formula	space group	system	method	result
Al3PAs2	P63mc, No. 186	(10-10) face, slab thickness = 10.3 Å	HSE06	mean distance to the nearest neighbour 2.381 Å; distance between the film's outermost nuclei 8.614 Å; shortest distance between two atoms 2.248 Å
UPt2Sn	P63/mmc, No. 194	(11-20) face, slab thickness = 10.3 Å	PBEsol	mean distance to the nearest neighbour 2.682 Å; distance between the film's outermost nuclei 8.540 Å; shortest distance between two atoms 2.607 Å
gadolinium pyrosilicate	P21/c, No. 14	(0 1 0) face, slab thickness = 16.5 Å	PBEsol	mean distance to the nearest neighbour 1.745 Å; distance between the film's outermost nuclei 15.38 Å; shortest distance between two atoms 1.615 Å
dihafnium silicide	P-62m, No. 189	(10-10) face, slab thickness = 18.8 Å	r2SCAN	mean distance to the nearest neighbour 2.721 Å; distance between the film's outermost nuclei 17.20 Å; shortest distance between two atoms 2.626 Å
Co6Al5Ge	Cmmm, No. 65	(0 1 0) face, slab thickness = 18.0 Å	PBEsol	mean distance to the nearest neighbour 2.409 Å; distance between the film's outermost nuclei 16.48 Å; shortest distance between two atoms 2.319 Å
HfV3C4	R-3m, No. 166	(11-20) face, slab thickness = 4.5 Å	r2SCAN	mean distance to the nearest neighbour 2.038 Å; distance between the film's outermost nuclei 3.145 Å; shortest distance between two atoms 1.945 Å
Rh2CoAl	-	slab model of the (11-20) surface, roughly 8 Å in thickness, outermost Al sites occupied by Pt	PBEsol	mean distance to the nearest neighbour 2.432 Å; height between the outermost atoms 6.705 Å; distance from a replaced site to the nearest atom of the rest of the film 2.436 Å
SrMgZn2Ge2	P-3m1, No. 164	(11-20) face, slab thickness = 4.3 Å	r2SCAN	mean distance to the nearest neighbour 2.672 Å; distance between the film's outermost nuclei 2.819 Å; shortest distance between two atoms 2.524 Å
ScSe2	P-1, No. 2	ultrathin sheet, layer count 2	HSE06+D3	mean distance to the nearest neighbour 2.548 Å; height between the outermost atoms 8.758 Å; mean spacing of the layers 5.554 Å
Sn2SSe3	Pmn21	sheet, 2 layers	HSE06+D3	mean distance to the nearest neighbour 2.635 Å; height between the outermost atoms 9.548 Å; mean spacing of the layers 6.384 Å
Sc4Ru2ZnGa	R-3m	(11-20) surface, 4.6 Å film	r2SCAN	mean distance to the nearest neighbour 2.579 Å; distance between the film's outermost nuclei 2.608 Å; shortest distance between two atoms 2.499 Å
Zn3SSeTe	Imm2	(100) surface, 4.0 Å film	r2SCAN	mean distance to the nearest neighbour 2.345 Å; distance between the film's outermost nuclei 3.856 Å; shortest distance between two atoms 2.239 Å